Calculated properties

| Crystal | Symmetry | Case | Method | Remark | Result |
|---|---|---|---|---|---|
| non-crystalline In–Ga–Zn oxide with [In]:[Ga]:[Zn] = 1:3:6 | - | O atom (bonded to 1 In, 1 Ga and 1 Zn; 3.16 Å from the defect) at an O vacancy (charge 0; the missing O was bonded to 4 Zn; nearest metals Zn at 1.6 Å, Zn at 1.8 Å, Zn at 1.9 Å, Zn at 2.6 Å and Ga at 3.5 Å) | r²SCAN | such values missed their lab check; a learned potential made the glass | nuclear quadrupole coupling constant C_Q of ¹⁷O 5.57 MHz; η (EFG) 0.39 |
| InGaZnO4 (IGZO) | #10 | gallium-on-zinc antisite neighboring a lithium-on-zinc substitution, Ga and Zn ordered in rows, charge +1, spin 1/2, about C1 symmetry, nucleus: Ga with 5 O at 1.87 to 2.12 Å, 1.92 Å from the atom with the most spin | r²SCAN on HSE06 geometries | - | ∫(ρ↑ − ρ↓) dV over the atom's Voronoi cell -0.011 electrons |
| chlorinated rutile TiO2(110), with 2.6 terminal Cl and 2.6 bridging Cl per nm² | - | surface Cl atom (bonded to Cl and Ti; 0.1 Å above the adsorbate-free surface's top heavy atom) beside reacted F2 (split into 2 × F (on Ti)), coverage 0.87 per nm² | r²SCAN+rVV10 | other products may be lower | Cl-Cl bond distance 2.11 Å; r(Cl-Ti) 2.76 Å |
| non-crystalline In–Ga–Zn oxide with [In]:[Ga]:[Zn] = 1:2:1 | - | Ga atom (bonded to 5 O; 3.72 Å from the defect) at an O vacancy holding one H (charge -1; as H on metal; the missing O was bonded to 2 Ga and 1 Zn; nearest metals Ga at 1.4 Å, Ga at 2.1 Å, Zn at 2.6 Å, Ga at 2.9 Å and Ga at 3.1 Å) | r²SCAN | not checked against measurements; a learned potential made the glass; it may ionize in a larger cell; metals trap two of the electrons, and in HSE06 such forms are almost never as stable as charge +1; without the cell's charged background, about 0.2 eV higher per unit of positive charge; with the core hole its sign may differ | Ga 1s binding energy shift in the initial-state approximation, relative to the Ga mean in the pristine film -0.18 eV; Ga 1s binding energy shift without final-state effects, relative to the same atom in the absence of the defect -0.03 eV |
| reaction cyclo[C(CHCH3)CHCHCHCH]* → cyclo[C(CHCH2)CHCHCHCH]* + H* on Al-terminated Ni2Al3(10-11) | - | - | r²SCAN+rVV10//rev-vdW-DF2 | not checked against measurements | reaction energy for separately adsorbed reactants and products -0.12 eV |
| 6-atom W nanocluster on the (101) face of α-cristobalite SiO2 carrying 2.4 Me3SiO groups/nm² and 2.4 OH groups/nm² | - | lowest form found, unreacted with the surface | rev-vdW-DF2 | the same calculation in r2SCAN+rVV10 missed its lab check; may include a change of the surface itself; an atom lies within the surface; rests on an intact structure that is metastable against reacting with the surface; the program warned about an electronic state | formation energy per atom with respect to bulk metal 3.49 eV; per-atom atomization energy of the supported cluster, to free atoms and the bare surface 5.25 eV; energy to split into supported clusters of 4 and 2 atoms 6.84 eV; energy to split into supported clusters of 3 and 3 atoms 7.31 eV |
| interstitial H in non-crystalline In-Zn oxide of metal ratio In:Zn = 5:1 | - | 174-atom sample no. 7, Fermi level at the conduction band minimum, against ½H2 | HSE | a learned potential made the glass; the activation energy is too high, to judge by measurements | combined formation (lowest) and long-range migration energy, E_f + Eb, in the +1 charge state -0.35 eV |
| bare AlN(10-10) surface | - | etch step *AlCl2 + Cl2(g) → *AlCl2-Cl + Cl (on 1 Al and 1 N), where Cl is shared with Al (Cl2 splitting its Cl-Cl bond; once the site has reacted with 2 Cl2), 0.93 nm² cell | RPBE//r²SCAN+rVV10 | not checked against measurements | adsorption energy before reaction (negative if bound) -0.61 eV |
| α-aluminum oxide | #167 | carbon-on-oxygen substitution neighboring a vacancy on the oxygen sublattice, net spin 0 μB at charge +2 and 1 μB at charge +1, in a metastable form at charge +1 | r²SCAN | it has rearranged away from the named sites | mass-weighted atomic displacement between the relaxed +2 and +1 charge states 3.03 amu^½ Å; maximum atomic displacement between charge states +2 and +1 0.58 Å |
| normal Al-O bond in the near-interface region of Al2O3 on Ge(001) | - | 0.9 Å into the amorphous Al2O3 from interface 1, the upper (001) face of Ge against Al2O3, total charge 0, reaction: Al-O + HF → Al-F + H-O | r²SCAN+rVV10 | one path at one site in one model; a route with other bond changes is lower; the end is hardly a minimum; not checked against measurements | barrier height for the reverse reaction 0.01 eV |
| 4H-silicon carbide | - | gallium-on-silicon substitution neighboring a sulfur-on-carbon substitution, 4H polytype, charge 0, spin 1/2, on the hexagonal site of C and the hexagonal site of Si, about C1 symmetry, nucleus: C with 4 Si at 1.88 to 1.89 Å, 3.56 Å from the atom with the most spin | PBEsol on HSE06 geometries | may not be the lowest state of this charge; the cell is far too small for this state; sensitive to the k-mesh | carbon-13 contact hyperfine coupling 33.1 MHz; dipolar ¹³C hyperfine coupling constant T (A∥ = a_iso + 2T) -0.14 MHz; ∫(ρ↑ − ρ↓) dV over the atom's Voronoi cell 0.007 electrons |
| hydroxylated monoclinic HfO2(001), with 7.6 bridging OH per nm² | - | band of the bend of OH bonded to two Hf (mixed with the symmetric Hf-O stretch of O bonded to two Hf; the 5th highest in wavenumber of 5 such; one mode per cell) at the reacting site after the step O-H* + (O)2HfCl2* → (O)3HfCl* + HCl (earlier: HfCl4 binds at O-H and loses Cl as HCl, then the grafted group loses Cl as HCl to another O-H; one surface proton had also moved), 1.1 nm² cell | r²SCAN+rVV10 | the product may have lower forms; less sure, as it couples to atoms that were held | relative contribution of the named vibration to the band 34 % |
| the reaction SiH3N(CH3)2* → SiH2N(CH3)2* + H* on Si-terminated CoSi2(111) precovered with 3.6 CO per nm² | - | 1.12 nm² cell | rev-vdW-DF2 | this method missed its lab check on clean surfaces' barriers; any barrier to entering the layer is left out | ETS relative to the gas-phase reactant -0.39 eV |
| amorphous GeS2 | - | reaction S-S + HCl → S-Cl + H-S of one molecule with one S-S bond, at one 2.06 Å bond picked for a low product, with the attacked S bonded to 1 S and 1 Ge, and the leaving S to 1 S and 1 Ge at an angle of 114° to the bond | transition-state theory on r²SCAN+rVV10 | not checked against measurements; a learned potential made the glass; no tunnelling or back reaction | log10(A/s⁻¹) at 25 °C (ZPE term included in A) 11.5; base-10 logarithm of the unimolecular rate constant in s⁻¹ for reaction of the pre-reactive complex at 400 °C -3.9; log10 of the reaction rate per bond in s⁻¹ at 400 °C, in equilibrium with the gas at 1 bar -6.9; log10(A/s⁻¹) at 400 °C (ZPE term included in A) 11.6; base-10 logarithm of the unimolecular rate constant in s⁻¹ for reaction of the pre-reactive complex at 900 °C 2.7; log10 of the reaction rate per bond in s⁻¹ at 900 °C, in equilibrium with the gas at 1 bar -1.5 |
| hydroxyl-covered (0001) face of hexagonal La2O3 with an areal density of 10.0 OH nm⁻² | - | reaction O-AlMe2* + H2O → O-AlMe(OH)* + CH4 (co-reactant's ligand exchange; following O-H* + AlMe3 → O-AlMe2* + CH4; the grafted Al is bonded to one O and one OH of the surface), 1.20 nm² cell | rev-vdW-DF2//r²SCAN+rVV10 | not checked against measurements | adsorption energy before reaction (negative if bound) -0.92 eV; energy of reaction between isolated reactants and isolated products -1.65 eV; reaction energy at the most stable site found, from separated reactants to separated products -1.89 eV; ΔE_rxn from the separated reactants to the adsorbed products, prior to desorption -1.78 eV; product desorption energy 0.13 eV |
| CaF2(111) surface | - | reaction Ca(OCH3)* + F* + CH3OH(g) → Ca(OCH3)2* + HF(g) at a top Ca atom (originally bonded to 7 F), 1.52 nm² cell | HSE06-D3(BJ)//r²SCAN+rVV10 | not checked against measurements | reaction energy of the ligand uptake step 0.70 eV |